First-principles data

formula; system; theory; remark; result
amorphous form of InGaZnO₄; "O atom (bonded to 3 Ga and 1 Zn; 2.54 Å from the defect) at interstitial H (charge +1; as a hydroxyl; nearest metals Ga at 2.4 Å, In at 2.6 Å, Ga at 2.8 Å, Ga at 2.9 Å and Zn at 3.0 Å)"; LAK on r2SCAN geometries; "such values missed their lab check; a learned potential made the glass; includes a lasting rearrangement of the glass"; nuclear quadrupole coupling constant C_Q of ¹⁷O -1.73 MHz
amorphous InGaZnO_x (In/Ga/Zn molar ratio 2/1/1); "O atom (bonded to 1 In and 2 Ga; 3.89 Å from the defect) at an O vacancy holding two H (charge +2; as one H on metal and a hydroxyl; the missing O was bonded to 3 In and 1 Zn; nearest metals Zn at 1.8 Å, In at 2.1 Å, In at 2.4 Å, In at 2.4 Å and Ga at 3.8 Å)"; LAK on r2SCAN geometries; "such values missed their lab check; a learned potential made the glass"; nuclear quadrupole coupling constant C_Q of ¹⁷O 5.38 MHz
amorphous In-Ga-Zn oxide (In:Ga:Zn = 4:1:1); "O atom (bonded to 1 In, 1 Ga and 2 Zn; 2.82 Å from the defect) at an O vacancy holding one H (charge -1; as H on metal; the missing O was bonded to 2 In, 1 Ga and 1 Zn; nearest metals Zn at 1.8 Å, In at 1.8 Å, Zn at 2.5 Å, In at 2.7 Å and In at 3.5 Å)"; r²SCAN; "such values missed their lab check; a learned potential made the glass; it may ionize in a larger cell; metals trap two of the electrons, and in HSE06 such forms are almost never as stable as charge +1"; "nuclear quadrupole coupling constant C_Q of ¹⁷O 3.52 MHz; quadrupole asymmetry parameter η 0.16"
amorphous InGaZnO_x (In/Ga/Zn molar ratio 1/3/2); "O atom (bonded to 2 Ga and 1 Zn; 3.00 Å from the defect) at interstitial H (charge -1; as H on metal; nearest metals In at 1.8 Å, Ga at 2.7 Å, Ga at 2.7 Å, Zn at 2.8 Å and Zn at 2.9 Å)"; r²SCAN; "such values missed their lab check; a learned potential made the glass; usually not the lowest form at this charge"; "nuclear quadrupole coupling constant C_Q of ¹⁷O 4.47 MHz; quadrupole asymmetry parameter η 0.74"
amorphous In-Zn-O with In:Zn = 1:3; "O atom (bonded to 4 Zn; 3.77 Å from the defect) at interstitial H (charge -1; as H on metal; nearest metals Zn at 1.7 Å, Zn at 1.8 Å, In at 2.7 Å, Zn at 2.7 Å and Zn at 2.9 Å)"; HSE06 on r2SCAN geometries; "such values missed their lab check; a learned potential made the glass; usually not the lowest form at this charge"; nuclear quadrupole coupling constant C_Q of ¹⁷O 2.26 MHz
amorphous In-Ga-Zn oxide (In:Ga:Zn = 2:3:1); O atom (bonded to 1 In and 2 Ga at 1.88 to 2.13 Å), defect-free, quenched sample 1; LAK on r2SCAN geometries; "such values missed their lab check; a learned potential made the glass"; nuclear quadrupole coupling constant C_Q of ¹⁷O 5.49 MHz
amorphous In-Ga-Zn oxide (In:Ga:Zn = 5:1:3); "O atom (bonded to 3 In; 3.70 Å from the defect) at an O vacancy holding one H (charge -1; as H on metal; the missing O was bonded to 2 In, 1 Ga and 1 Zn; nearest metals Ga at 2.0 Å, In at 2.2 Å, In at 2.2 Å, Zn at 2.3 Å and In at 3.4 Å)"; LAK on r2SCAN geometries; "such values missed their lab check; a learned potential made the glass; it may ionize in a larger cell; metals trap two of the electrons, and in HSE06 such forms are almost never as stable as charge +1"; nuclear quadrupole coupling constant C_Q of ¹⁷O -3.56 MHz
amorphous In-Zn oxide (In:Zn = 1:1); "O atom (bonded to 1 In and 3 Zn; 2.93 Å from the defect) at an O vacancy holding one H (charge -1; as H on metal; the missing O was bonded to 1 In and 3 Zn; nearest metals Zn at 1.8 Å, Zn at 2.1 Å, In at 2.2 Å, Zn at 2.4 Å and Zn at 3.3 Å)"; HSE06 on r2SCAN geometries; "such values missed their lab check; a learned potential made the glass; it may ionize in a larger cell; metals trap two of the electrons, and in HSE06 such forms are almost never as stable as charge +1"; nuclear quadrupole coupling constant C_Q of ¹⁷O 1.35 MHz
amorphous InGaZnO_x (In/Ga/Zn molar ratio 2/2/1); "O atom (bonded to 2 In and 1 Ga; 3.92 Å from the defect) at interstitial H (charge +1; as a hydroxyl; nearest metals Zn at 2.3 Å, In at 2.5 Å, Zn at 2.6 Å, In at 2.6 Å and In at 2.8 Å)"; LAK on r2SCAN geometries; "such values missed their lab check; a learned potential made the glass"; nuclear quadrupole coupling constant C_Q of ¹⁷O 5.46 MHz
amorphous InGaZnO_x (In/Ga/Zn molar ratio 3/1/1); "O atom (bonded to 2 In and 1 Ga; 2.53 Å from the defect) at interstitial H (charge -1; as a hydroxyl; nearest metals Ga at 2.5 Å, In at 2.7 Å, In at 3.0 Å, In at 3.0 Å and In at 3.3 Å)"; r²SCAN; "such values missed their lab check; a learned potential made the glass; it may ionize in a larger cell; metals trap two of the electrons, and in HSE06 such forms are almost never as stable as charge +1; includes a lasting rearrangement of the glass; the sign means little, as η is near 1"; "nuclear quadrupole coupling constant C_Q of ¹⁷O 3.65 MHz; quadrupole asymmetry parameter η 0.97"
amorphous In-Ga-Zn oxide (In:Ga:Zn = 1:1:2); "O atom (bonded to 3 In and 1 Zn; 3.08 Å from the defect) at an O vacancy (charge 0; the missing O was bonded to 1 In and 2 Zn; nearest metals In at 1.8 Å, Zn at 1.8 Å, Zn at 2.2 Å, Zn at 2.8 Å and In at 3.4 Å)"; LAK on r2SCAN geometries; "such values missed their lab check; a learned potential made the glass"; nuclear quadrupole coupling constant C_Q of ¹⁷O 3.82 MHz
amorphous Ga-Zn-O with Ga:Zn = 2:1; O atom (bonded to 2 Ga and 1 Zn at 1.84 to 1.99 Å), defect-free, quenched sample 1; r2SCAN with semicore states; "such values missed their lab check; a learned potential made the glass"; nuclear quadrupole coupling constant C_Q of ¹⁷O 5.53 MHz